r²SCAN+rVV10 predicts that neutral antisite Ni on the Si sublattice in tetragonal Ni₉ZnSi₂ (space group P4/mmm) (supercell size: 48 atoms, reference: pure elements) (remark: doubtful: it includes the strain energy of another functional's geometry) has an E_form of 2.12 eV.
PET-OMat-S (machine-learned potential) gives a neutral Ir vacancy in WMoIr3Co3 (space group P-6m2) (24-atom cell, from the pure elements) an E_form of 2.79 eV.